Relaxed structures from a DFT study of Al(CH3)2Cl adsorbed on Al/Sc-terminated Al3Sc(111) precovered with 7.7 Br per nm²

They can include metastable forms and reference structures, such as a clean host or a free molecule. Learned potentials proposed many of the starting structures, and made any amorphous part.

A slab (Al49Br9C2ClH6Sc16), relaxed in rev-vdW-DF2 with the first 32 atoms held:
83
Lattice="11.5808 0 0 -5.7904 10.0292 0 0 0 27.5" pbc="T T F"
Sc 0 0 6
Al 2.895 0 6
Sc 5.79 0 6
Al 8.686 0 6
Al -1.448 2.507 6
Al 1.448 2.507 6
Al 4.343 2.507 6
Al 7.238 2.507 6
Sc -2.895 5.015 6
Al 0 5.015 6
Sc 2.895 5.015 6
Al 5.79 5.015 6
Al -4.343 7.522 6
Al -1.448 7.522 6
Al 1.448 7.522 6
Al 4.343 7.522 6
Al 1.448 0.836 8.364
Al 4.343 0.836 8.364
Al 7.238 0.836 8.364
Al 10.133 0.836 8.364
Sc 0 3.343 8.364
Al 2.895 3.343 8.364
Sc 5.79 3.343 8.364
Al 8.686 3.343 8.364
Al -1.448 5.85 8.364
Al 1.448 5.85 8.364
Al 4.343 5.85 8.364
Al 7.238 5.85 8.364
Sc -2.895 8.358 8.364
Al 0 8.358 8.364
Sc 2.895 8.358 8.364
Al 5.79 8.358 8.364
Al 0.017 1.661 10.75
Al 5.79 1.653 10.745
Sc 8.695 1.702 10.744
Al -1.464 4.205 10.677
Al 4.324 4.192 10.742
Al 7.259 4.199 10.731
Al 2.881 6.662 10.678
Al -4.368 9.187 10.748
Al -1.421 9.197 10.682
Al 4.346 9.224 10.745
Sc 2.91 1.652 10.751
Al 1.452 4.188 10.755
Al -2.891 6.685 10.76
Sc 5.761 6.686 10.753
Al 1.436 9.193 10.754
Sc -0.003 6.685 10.869
Al 8.661 0.003 13.031
Al 1.452 2.526 13.037
Al 7.193 2.535 13.024
Al -1.377 2.588 13.007
Al 7.234 7.514 13.045
Al 4.222 7.563 12.987
Al -2.872 9.918 12.995
Al 4.368 2.529 13.069
Al -0.02 4.911 13.147
Al 5.784 4.972 13.057
Al -1.538 7.586 13.138
Sc -0.001 0.004 13.211
Sc 5.785 0.001 13.193
Sc -2.896 5.024 13.195
Sc 2.885 5.023 13.187
Al 1.536 7.573 13.154
Br 9.756 0.804 15.143
Br 1.566 1.212 15.172
Br 6.033 8.089 15.175
Br 4.942 1.476 15.28
Br 7.824 3.593 15.325
Br 1.131 4.924 15.335
Br 4.565 5.059 15.278
Br -2.109 6.609 15.341
Br 0.97 8.575 15.339
H -0.829 2.897 17.393
H -1.077 4.6 17.855
Al 8.308 3.285 18.14
C -1.337 3.56 18.11
H 7.221 5.62 18.133
Cl 7.643 1.242 18.206
H 5.966 4.357 18.237
C 6.972 4.644 18.58
H -0.906 3.347 19.103
H 6.916 4.79 19.672

A slab (Al49Br9C2ClH6Sc16), relaxed in rev-vdW-DF2 with the first 32 atoms held:
83
Lattice="11.5808 0 0 -5.7904 10.0292 0 0 0 27.5" pbc="T T F"
Sc 0 0 6
Al 2.895 0 6
Sc 5.79 0 6
Al 8.686 0 6
Al -1.448 2.507 6
Al 1.448 2.507 6
Al 4.343 2.507 6
Al 7.238 2.507 6
Sc -2.895 5.015 6
Al 0 5.015 6
Sc 2.895 5.015 6
Al 5.79 5.015 6
Al -4.343 7.522 6
Al -1.448 7.522 6
Al 1.448 7.522 6
Al 4.343 7.522 6
Al 1.448 0.836 8.364
Al 4.343 0.836 8.364
Al 7.238 0.836 8.364
Al 10.133 0.836 8.364
Sc 0 3.343 8.364
Al 2.895 3.343 8.364
Sc 5.79 3.343 8.364
Al 8.686 3.343 8.364
Al -1.448 5.85 8.364
Al 1.448 5.85 8.364
Al 4.343 5.85 8.364
Al 7.238 5.85 8.364
Sc -2.895 8.358 8.364
Al 0 8.358 8.364
Sc 2.895 8.358 8.364
Al 5.79 8.358 8.364
Al 5.749 1.646 10.708
Sc 2.88 1.656 10.684
Al 1.5 4.173 10.692
Al 2.891 6.643 10.726
Al -4.374 9.238 10.717
Al -1.423 9.184 10.73
Al 1.435 9.22 10.71
Al 4.392 9.212 10.727
Al -0.012 1.675 10.766
Sc 8.66 1.68 10.77
Al -1.466 4.208 10.762
Al 4.342 4.155 10.783
Al 7.263 4.184 10.759
Al -2.915 6.649 10.754
Sc 0.01 6.678 10.773
Sc 5.789 6.692 10.771
Al -1.414 2.535 13.002
Al 1.491 2.618 12.998
Al 5.752 4.959 13.035
Al 1.537 7.526 12.972
Al -4.272 7.59 13.016
Al -1.486 7.563 13.003
Al 4.319 7.621 12.99
Al -2.893 10.02 13.011
Al 2.888 9.981 12.971
Al 4.318 2.435 13.073
Al 7.102 2.549 13.056
Al 0.026 4.918 13.072
Sc 2.929 4.996 13.221
Sc -0.006 10.012 13.17
Sc 0.045 0.084 13.295
Sc 8.657 5.024 13.302
Br 7.627 0.083 15.167
Br -0.957 1.762 15.244
Cl 4.711 4.988 15.164
Br 1.907 6.569 15.196
Br 4.849 8.421 15.237
Br -0.999 8.541 15.208
Br 7.624 3.38 15.281
Br -1.027 5.121 15.262
Br 7.628 6.724 15.257
Br 2.037 0.392 15.374
Al 3.413 2.714 15.759
H 5.606 1.339 16.4
H 1.076 3.845 16.352
C 2.011 3.568 16.848
C 4.821 1.921 16.89
H 2.42 4.46 17.35
H 5.303 2.736 17.456
H 4.304 1.265 17.611
H 1.769 2.825 17.629

A slab (Al49Br9C2ClH6Sc16), relaxed in rev-vdW-DF2 with the first 32 atoms held:
83
Lattice="11.5808 0 0 -5.7904 10.0292 0 0 0 27.5" pbc="T T F"
Sc 0 0 6
Al 2.895 0 6
Sc 5.79 0 6
Al 8.686 0 6
Al -1.448 2.507 6
Al 1.448 2.507 6
Al 4.343 2.507 6
Al 7.238 2.507 6
Sc -2.895 5.015 6
Al 0 5.015 6
Sc 2.895 5.015 6
Al 5.79 5.015 6
Al -4.343 7.522 6
Al -1.448 7.522 6
Al 1.448 7.522 6
Al 4.343 7.522 6
Al 1.448 0.836 8.364
Al 4.343 0.836 8.364
Al 7.238 0.836 8.364
Al 10.133 0.836 8.364
Sc 0 3.343 8.364
Al 2.895 3.343 8.364
Sc 5.79 3.343 8.364
Al 8.686 3.343 8.364
Al -1.448 5.85 8.364
Al 1.448 5.85 8.364
Al 4.343 5.85 8.364
Al 7.238 5.85 8.364
Sc -2.895 8.358 8.364
Al 0 8.358 8.364
Sc 2.895 8.358 8.364
Al 5.79 8.358 8.364
Al 0.018 1.655 10.744
Al 5.789 1.651 10.747
Sc 8.693 1.701 10.749
Al -1.464 4.204 10.676
Al 4.319 4.192 10.737
Al 7.251 4.189 10.741
Al -2.893 6.675 10.745
Al 2.88 6.662 10.676
Sc 5.759 6.684 10.75
Al -1.426 9.193 10.684
Al 4.343 9.223 10.749
Sc 2.91 1.651 10.753
Al 1.45 4.189 10.753
Al -4.365 9.183 10.755
Al 1.436 9.195 10.753
Sc -0.003 6.689 10.87
Al 8.657 0.01 13.046
Al 1.447 2.528 13.033
Al -1.37 2.592 12.985
Al 7.241 7.511 13.033
Al 4.223 7.56 12.988
Al -2.876 9.925 13.012
Al 4.371 2.53 13.061
Al 7.2 2.529 13.053
Al -0.021 4.92 13.147
Al 5.776 4.976 13.053
Al -1.553 7.592 13.126
Sc 11.569 0.007 13.212
Sc 2.883 5.024 13.186
Sc 8.679 5.014 13.188
Al 1.538 7.575 13.155
Sc -0.011 10.023 13.187
Br 1.568 1.204 15.147
Br 9.746 0.743 15.181
Br 6.057 8.081 15.158
Br 4.93 1.472 15.273
Br 7.85 3.54 15.277
Br 1.136 4.895 15.34
Br 4.575 5.056 15.279
Br 0.933 8.554 15.346
Br -2.075 6.537 15.373
H 6.69 6.339 17.631
Cl -2.781 9.264 17.879
Al -2.494 7.152 18.165
H 0.084 7.179 18.166
H 7.675 4.998 18.267
C 7.466 6.075 18.364
H -0.519 5.528 18.461
C -0.693 6.594 18.679
H 7.03 6.236 19.365
H -0.545 6.735 19.762

A slab (Al49Br9C2ClH6Sc16), relaxed in rev-vdW-DF2 with the first 32 atoms held:
83
Lattice="11.5808 0 0 -5.7904 10.0292 0 0 0 27.5" pbc="T T F"
Sc 0 0 6
Al 2.895 0 6
Sc 5.79 0 6
Al 8.686 0 6
Al -1.448 2.507 6
Al 1.448 2.507 6
Al 4.343 2.507 6
Al 7.238 2.507 6
Sc -2.895 5.015 6
Al 0 5.015 6
Sc 2.895 5.015 6
Al 5.79 5.015 6
Al -4.343 7.522 6
Al -1.448 7.522 6
Al 1.448 7.522 6
Al 4.343 7.522 6
Al 1.448 0.836 8.364
Al 4.343 0.836 8.364
Al 7.238 0.836 8.364
Al 10.133 0.836 8.364
Sc 0 3.343 8.364
Al 2.895 3.343 8.364
Sc 5.79 3.343 8.364
Al 8.686 3.343 8.364
Al -1.448 5.85 8.364
Al 1.448 5.85 8.364
Al 4.343 5.85 8.364
Al 7.238 5.85 8.364
Sc -2.895 8.358 8.364
Al 0 8.358 8.364
Sc 2.895 8.358 8.364
Al 5.79 8.358 8.364
Al 5.77 1.62 10.737
Al -1.453 4.224 10.706
Al 4.299 4.2 10.722
Al 7.26 4.175 10.714
Al 2.861 6.646 10.696
Al -2.925 6.663 10.728
Sc -0.012 6.704 10.682
Al -4.377 9.229 10.747
Al -1.401 9.193 10.721
Al -0.014 1.649 10.759
Sc 2.889 1.669 10.765
Sc 8.697 1.686 10.771
Al 1.428 4.195 10.779
Sc 5.771 6.678 10.771
Al 1.449 9.201 10.764
Al 4.369 9.192 10.765
Al 4.407 2.481 13.009
Al 7.183 2.534 12.974
Al 1.404 2.579 13.032
Al 5.735 4.931 12.973
Al 1.514 7.422 12.997
Al -4.307 7.535 13.007
Al -1.472 7.506 13.008
Al -2.899 9.927 13.002
Al 2.872 9.98 13.011
Al -1.361 2.606 13.069
Al -0.067 5.068 13.086
Al 4.237 7.541 13.062
Sc 2.854 4.989 13.241
Sc 8.662 5.024 13.168
Sc 0.002 0.026 13.299
Sc 0.017 9.944 13.285
Cl -0.711 8.115 15.136
Br 1.986 0.081 15.247
Br 4.857 1.612 15.245
Br 7.807 3.397 15.172
Br 4.749 5.121 15.203
Br -3.638 6.655 15.207
Br 4.944 8.358 15.249
Br 1.949 9.935 15.247
Br -0.963 1.704 15.288
Br 1.895 3.517 15.434
Al 0.587 5.824 15.789
H 2.779 7.234 16.349
H -1.588 4.427 16.418
C -0.884 5.116 16.893
C 1.962 6.726 16.87
H -1.451 5.956 17.327
H 2.401 5.97 17.543
H 1.441 7.472 17.494
H -0.394 4.575 17.721

A slab (Al49Br9C2ClH6Sc16), relaxed in rev-vdW-DF2 with the first 32 atoms held:
83
Lattice="11.5808 0 0 -5.7904 10.0292 0 0 0 27.5" pbc="T T F"
Sc 0 0 6
Al 2.895 0 6
Sc 5.79 0 6
Al 8.686 0 6
Al -1.448 2.507 6
Al 1.448 2.507 6
Al 4.343 2.507 6
Al 7.238 2.507 6
Sc -2.895 5.015 6
Al 0 5.015 6
Sc 2.895 5.015 6
Al 5.79 5.015 6
Al -4.343 7.522 6
Al -1.448 7.522 6
Al 1.448 7.522 6
Al 4.343 7.522 6
Al 1.448 0.836 8.364
Al 4.343 0.836 8.364
Al 7.238 0.836 8.364
Al 10.133 0.836 8.364
Sc 0 3.343 8.364
Al 2.895 3.343 8.364
Sc 5.79 3.343 8.364
Al 8.686 3.343 8.364
Al -1.448 5.85 8.364
Al 1.448 5.85 8.364
Al 4.343 5.85 8.364
Al 7.238 5.85 8.364
Sc -2.895 8.358 8.364
Al 0 8.358 8.364
Sc 2.895 8.358 8.364
Al 5.79 8.358 8.364
Al 5.778 1.652 10.677
Sc 8.656 1.669 10.75
Al -1.48 4.17 10.745
Al 1.469 4.181 10.682
Al -2.877 6.669 10.747
Al 2.892 6.668 10.747
Al -4.358 9.219 10.678
Al 1.426 9.208 10.739
Al 4.36 9.206 10.743
Al 0.006 1.668 10.759
Al 4.329 4.184 10.756
Al 7.24 4.212 10.755
Sc 0.012 6.668 10.754
Sc 5.798 6.717 10.751
Al -1.447 9.203 10.757
Sc 2.895 1.677 10.859
Al 7.12 2.55 12.973
Al 10.133 2.498 13.041
Al 0.027 4.885 12.957
Al 5.764 5.03 13.048
Al -1.441 7.547 13.05
Al -4.256 7.61 12.975
Al 1.36 2.559 13.139
Al 4.435 2.57 13.145
Al 1.47 7.55 13.073
Al 4.302 7.545 13.059
Al -2.91 9.943 13.131
Al 2.888 9.993 13.055
Sc 0 -0.001 13.197
Sc 5.787 0.015 13.178
Sc 2.88 5.015 13.193
Sc -2.892 5.027 13.259
Br 9.048 3.077 15.197
Br 6.796 5.652 15.211
Br 7.489 0.06 15.267
Br 0.793 1.548 15.335
Br 3.8 3.545 15.335
Br -1.415 6.344 15.262
Br 1.989 6.48 15.281
Br 4.977 8.527 15.278
Br -1.743 10 15.302
H -3.756 8.495 17.025
C -3.643 7.949 17.975
Al -1.935 7.001 18.087
H 7.08 7.266 18.074
H -2.534 4.497 18.2
H -0.762 4.702 18.165
Cl -0.178 8.23 18.205
C -1.7 5.118 18.562
H -3.713 8.698 18.781
H -1.663 5.01 19.659

A slab (Al49Br9C2ClH6Sc16), relaxed in rev-vdW-DF2 with the first 32 atoms held:
83
Lattice="11.5808 0 0 -5.7904 10.0292 0 0 0 25" pbc="T T F"
Sc 0 0 6
Al 2.895 0 6
Sc 5.79 0 6
Al 8.686 0 6
Al -1.448 2.507 6
Al 1.448 2.507 6
Al 4.343 2.507 6
Al 7.238 2.507 6
Sc -2.895 5.015 6
Al 0 5.015 6
Sc 2.895 5.015 6
Al 5.79 5.015 6
Al -4.343 7.522 6
Al -1.448 7.522 6
Al 1.448 7.522 6
Al 4.343 7.522 6
Al 1.448 0.836 8.364
Al 4.343 0.836 8.364
Al 7.238 0.836 8.364
Al 10.133 0.836 8.364
Sc 0 3.343 8.364
Al 2.895 3.343 8.364
Sc 5.79 3.343 8.364
Al 8.686 3.343 8.364
Al -1.448 5.85 8.364
Al 1.448 5.85 8.364
Al 4.343 5.85 8.364
Al 7.238 5.85 8.364
Sc -2.895 8.358 8.364
Al 0 8.358 8.364
Sc 2.895 8.358 8.364
Al 5.79 8.358 8.364
Al 5.771 1.625 10.748
Sc 2.896 1.657 10.74
Al -1.443 4.224 10.718
Al 4.293 4.196 10.734
Al 7.263 4.177 10.717
Al -2.92 6.667 10.734
Sc -0.008 6.702 10.691
Al 2.861 6.65 10.71
Al -4.377 9.227 10.746
Al -1.392 9.19 10.718
Al -0.005 1.658 10.767
Sc 8.696 1.688 10.777
Al 1.441 4.199 10.763
Sc 5.767 6.679 10.771
Al 1.452 9.197 10.776
Al 4.369 9.196 10.768
Al 4.366 2.477 13.035
Al 7.171 2.546 12.984
Al 1.413 2.588 12.991
Al 5.723 4.927 12.967
Al 1.514 7.414 13.021
Al -4.314 7.545 13.001
Al -1.463 7.502 13.035
Al -2.888 9.911 12.995
Al 2.873 9.979 13.013
Al -1.364 2.616 13.086
Al -0.065 5.045 13.118
Al 4.232 7.545 13.079
Sc 8.662 5.032 13.167
Sc 0 0.044 13.305
Sc 2.836 4.971 13.296
Sc 0.013 9.956 13.306
Br 1.975 0.192 15.224
Br 7.815 3.43 15.181
Br 4.767 5.14 15.205
Br -3.633 6.703 15.202
Cl -0.662 8.088 15.173
Br 1.958 9.984 15.249
Br 4.846 1.637 15.275
Br -0.936 1.758 15.306
Br 4.945 8.385 15.266
Br 1.826 3.809 15.732
Al 0.591 5.933 16.229
H -1.636 4.581 16.532
H 2.792 7.313 16.578
C -1.019 5.268 17.122
C 1.936 6.986 17.179
H -1.652 6.092 17.484
H 1.477 7.877 17.634
H -0.652 4.707 18
H 2.322 6.345 17.991
